- Sr<sub>2</sub>LaLuF<sub>10</sub> (space group C2, No. 5): r2SCAN meta-GGA average distance d<sub>avg</sub> from Lu to the 8 nearest atoms 2.249 Å, average distance d<sub>avg</sub> from La to the 8 nearest atoms 2.389 Å